Computed values

1. CH₃O₃PSn (P2₁/c): r2SCAN and r2SCAN+rVV10 optical dielectric constant 3.04, ionic contribution to the dielectric constant 3.06, refractive index 1.74, n_max − n_min 0.064, below-gap reflectance 0.073, clamped-ion polarisability 10.7 Å³ per formula unit